Simulation summary

compound	space group	case	lab value	functional	remark	result
hcp Co	P63/mmc	-	ordered moment 1.72 μB (for Co, 0 K, neutron diffraction)	GGA-PBEsol	-	density of states within about 0.4 eV of the Fermi energy 0.980 states/eV per atom; DOS spin polarization near E_F -54.83 %; largest on-site spin moment 1.600 μB
Fe2PtNi	Cmmm	neutral Fe vacancy, 32-atom cell, from the pure elements	-	r²SCAN	-	ΔE_f 1.74 eV
Co2 O4 Si1	I41/amd, #141	aluminum incorporated on the silicon sublattice, 1 out of 4	-	GGA-PBE	-	ΔE_sub -0.04 eV
PbSbAsO6	P312	-	-	r²SCAN	-	formation energy per atom -1.52 eV/atom
CdZn2S3	P3m1	neutral Zn vacancy (site 1 of 2), 24-atom cell	-	r²SCAN	-	computed widest DOS gap near the Fermi level E_F 2.112 eV; computed energy separation between the highest filled and lowest empty states 0.000 eV
Eu1 O1	Fm-3m, #225	(110) surface, thickness t = 7.0 Å	-	GGA-PBEsol	doubtful	density of states within about 0.2 eV of the Fermi energy 0.854 states/eV per atom; DOS spin polarization near E_F 92.32 %
Cs2 F6 Ga1 Li1	P-3m1, #164	-	-	LDA	-	formation energy per atom -3.03 eV/atom
Au2 Hg1 Si1 Te4	I-42m, #121	-	-	PET-OMAD-S (machine-learned potential)	-	formation energy per atom 0.00 eV/atom